DFT results

Calculations on S on Si's site next to interstitial F in diamond cubic Si in Fd-3m (charge 0, spin 1/2, about Cs symmetry, nucleus: Si with 1 S at 2.31 Å and 3 Si at 2.33 to 2.36 Å, 3.96 Å from the atom with the most spin) with r2SCAN on HSE06 geometries (remark: probably depends on the cell's size; sensitive to the k-mesh) yield a spin-up minus spin-down electron count in the atom's Voronoi cell of 0.060 electrons.
With rev-vdW-DF2, we obtain for CH4(ads) → CH3(ads) + H(ads) over CH3-precovered (7.7 per nm²) Al/Co-terminated CoAl(110) (slab cell with a surface area of 0.91 nm²) (remark: this method missed its lab check on clean surfaces' barriers; the program warned about an electronic state; the barrier may be too high, as the path starts above the reactants' lowest state) a reverse activation energy relative to the separately adsorbed products of 0.52 eV.
With optB88-vdW//rev-vdW-DF2, we obtain for the reaction Ta(N(CH3)2)5(NH3)* → Ta(N(CH3)2)4(NH3)* + N(CH3)2* on N-terminated ε-TaN(10-11) (remark: this method puts whole depositions too far uphill) a ΔE of reaction with adsorbates at infinite separation of -2.94 eV.
With rev-vdW-DF2, we obtain for subsurface interstitial F under the Al-terminated NiAl(100) surface (the most weakly bound atom of an adsorbed layer of 4.5 F atoms/nm² (3 per cell), with the others left on the surface, most stable site 2.15 to 4.3 Å deep) a F local vibrational mode (LVM) frequency, lowest of three, host frozen of 183 cm-1, a wavenumber ν̃ of the second highest of three localised fluorine vibrations in a static lattice of 339 cm-1 and a frozen-host frequency of the hardest of the three vibrational modes of the fluorine atom of 428 cm-1.